Manganese in an interstitial position in rock-salt MgO (in the lowest-energy configuration along its migration path) was studied in r2SCAN (remark: a rival form or path lies close; not checked against measurements), where its Ω_rel for q = +2 with EF at the valence-band maximum equals 27.7 Å3 and its Ω_rel for q = +2 with EF at the conduction-band minimum equals 47.3 Å3.

A surface O atom (bonded to 2 Ru, and to Ti of the adsorbate; 0.4 Å above the adsorbate-free surface's top heavy atom) beside intact adsorbed TiF4 on Ru(0001) surface with a 1/4 ML p(2×2) oxygen adlayer in hcp hollow sites (surface coverage 0.99 nm⁻²) was studied in PBEsol ΔSCF on r²SCAN+rVV10 geometries (remark: its lab check passed, but had no case like this; a bond of the surface opens), where its BE(O 1s) relative to the Fermi edge with single-line experimental calibration equals 530.29 eV.

Within HSE06, a pair made of an aluminum dopant on a silicon site and hydrogen in an interstitial position in HfO4Si (I4_1/amd, #141) (charge +1, spin 1/2, about C1 symmetry, nucleus: H with 1 O at 0.98 Å and 1 Hf at 2.51 Å, part of the defect, 2.52 Å from the atom with the most spin) is found to have an isotropic ¹H HFCC a_iso of 0.47 MHz, a ¹H dipolar hyperfine coupling T (A∥ = a_iso + 2T) of 3.78 MHz and a Voronoi spin population of the atom of 0.000 electrons.

Within harmonic transition-state theory on RPBE//rev-vdW-DF2, the surface reaction SiCl2I_ads → SiCl2_ads + I_ads on Ti5Si3(0001), Si/Ti termination (remark: the program warned about an electronic state) is found to have a base-10 logarithm of the forward reaction rate constant in s⁻¹ at 200 °C of 5.6, a base-10 logarithm of the forward reaction rate constant in s⁻¹ at 300 °C of 6.8, a base-10 logarithm of the forward reaction rate constant in s⁻¹ at 400 °C of 7.6 and a log10 kb (s⁻¹ per site, unit coverages) at 300 °C of -4.7.

Within r²SCAN+rVV10, a free-standing (201) film of 8 cation layers cut from antipolar orthorhombic (Pbca) Hf0.5Zr0.5O2 (indexed on a 10.0 × 5.2 × 5.1 Å cell, Hf and Zr in alternate planes, with 3 H2O taken up on each face per 75 Å² cell) (remark: not checked against measurements; sensitive to the arrangement of H) is found to have a relative change in interlayer spacing from the bulk value for cation layers 7 and 8 (layer 1 at the face with the higher vacuum level) of -6.1 %.

Within r²SCAN on r²SCAN+rVV10 geometries, a Cl atom (in CH3Cl2Si; bonded to Si; accepting an H bond from O) of reacted SiMeCl3 (split into CH3Cl2Si (on Hf and O) and Cl (on Hf)) on hydroxylated monoclinic HfO2(-111) surface (2.3 terminal OH/nm², 2.3 bridging OH/nm²) (surface coverage 0.76 nm⁻²) (remark: other products may be lower) is found to have a ground-state Bader charge of Cl of -0.76 e, a Bader charge on Cl in the core-hole state, including the charge of the hole of 0.02 e and an adsorbate's uptake of Bader electrons in response to core ionisation (overstates the charge transfer) of 0.14.

Within rev-vdW-DF2, an ordered monolayer of the phosphonic acid C18H39O3P (R-PO(OH)2 → RPO3H* + ½ H2, R = octadecyl) on bare Co(0001) (3.17 molecules per nm², 1 per cell) (remark: this kind of calculation missed its lab check) is found to have an adlayer thickness from the outermost atom of the uncoated surface to that of the adsorbates, disregarding hydrogen of 15.5 Å.

A surface O atom (bonded to Si, and to Hf of the adsorbate; 0.2 Å above the adsorbate-free surface's top heavy atom) beside reacted HfCp(NMe2)3 (turned into C11H24HfN3 (with H from the slab, on O)) on (0001) face of beta-Si3N4 bearing 6.0 OH and 6.0 NH species per square nanometre (surface coverage 0.67 nm⁻²) was studied in r²SCAN on r²SCAN+rVV10 geometries (remark: the surface is metastable, as it has a lower form; other products may be lower), where its ground-state Bader charge of O equals -1.54 e and its Bader charge on O in the core-hole state, including the charge of the hole equals -0.89 e.

one Cr atom on free-standing monolayer 1H-MoS2 with one S vacancy in the upper face, at 2% biaxial tension was studied in r²SCAN+rVV10 (remark: this method missed its lab check; the top is a crossing of two electronic states), where its transition-state energy for penetration relative to the free atom equals 0.74 eV, its E_f of the penetration transition state (μ_Cr = bulk Cr) equals 4.48 eV and its saddle-point energy for permeation through the sheet, relative to an adatom on the pristine sheet equals 2.25 eV.

A Si atom (in Cl3Si; bonded to 3 Cl, and to O of the surface) of reacted SiCl4 (split into Cl3Si (on O) and Cl (on Zn)) on fluorinated wurtzite ZnO(10-10) with 11.9 F per nm² (surface coverage 0.75 nm⁻²) was studied in r²SCAN ΔSCF on r²SCAN+rVV10 geometries (remark: its lab check passed, but had no case like this; the surface is metastable, as it has a lower form; other products may be lower), where its EB(Si 2p3/2) (adsorbate-free surface E_vac = 0, calibrated to one experimental line) equals 109.96 eV.

Within CCSD(T)//ωB97X-D3(BJ), the gas-phase dissociative ionization e⁻ + SbH2(NHtBu) → SbH2⁺ + NHtBu + 2 e⁻ (remark: not checked against measurements) is found to have a thermochemical threshold at 0 K of 10.96 eV.

The band of the symmetric Rh-O stretch of O bonded to three Rh (2 modes per cell) at the reacting site after the step O2 → O* + O* (O2 dissociates at its O-O bond) on clean (111) surface of rhodium (A_cell = 1.0 nm²) was studied in r²SCAN+rVV10 (remark: not checked against measurements; the product may have lower forms), where its IIR per cell (E ⊥ surface) equals 11 km/mol.

Within r²SCAN on HSE06 geometries, a pair made of a silicon dopant on an aluminum site and an aluminum monovacancy in wurtzite AlN (P6_3mc, #186) (charge -1, spin 1/2, about C1 symmetry, nucleus: Al with 4 N at 1.87 to 1.90 Å, 1.87 Å from the atom with the most spin, the lower in isotropic coupling's size of 2 such) (remark: the isotropic part lacks core polarization) is found to have a ²⁷Al isotropic hyperfine coupling constant of -28.1 MHz and a ²⁷Al anisotropic hyperfine constant b (A∥ = a + 2b) of 1.04 MHz.

Within r²SCAN with a full core hole, an O atom (neighbours Zn at 1.88 Å (which has 4 O), Zn at 1.92 Å (4 O), In at 2.09 Å (5 O)) in non-crystalline In-Zn oxide of metal composition In:Zn = 1:5 (sample 1, generated by quenching, no defect introduced, smeared by 1 eV, energy axis anchored to the peak position measured for ZnO) (remark: not checked against measurements; a learned potential made the glass) is found to have a σ_peak (O K-edge absorption, 1st of 5 peaks) of 0.85 Mb, an absolute height of the 2nd of 5 peaks in the oxygen K-edge absorption spectrum of 0.71 Mb, a photoabsorption cross-section σ at the 3rd of 5 O K-edge peaks of 0.58 Mb, a peak absorption cross section σ_peak at the oxygen K edge (4th peak out of 5) of 0.42 Mb and a peak absorption cross section σ_peak at the oxygen K edge (5th peak out of 5) of 0.45 Mb.

Ru on Zr's site in monoclinic ZrO2 (P21/c) (charge 0, spin 1, about C1 symmetry, nucleus: Zr with 7 O at 2.05 to 2.26 Å, 3.17 Å from the atom with the most spin) was studied in PBEsol on HSE06 geometries (remark: hardly checked against measurements for such a metal; the isotropic part is numerically unsure by about 3 MHz; the isotropic part lacks core polarization), where its isotropic component of the ⁹¹Zr hyperfine tensor equals -12.0 MHz.

a single Rh adatom on TiN(111), with a full layer of O in the places of the next N, and H on one O in three was studied in RPBE (remark: the same calculation in r2SCAN+rVV10 missed its lab check on metal adatoms; a lower site may have been missed; the adatom is metastable, as it's lower once it enters or rearranges the surface; it has partly or wholly broken a bond of the surface; an idealized termination), where its adsorption energy referenced to the isolated gas-phase atom (negative if bound) equals -1.873 eV.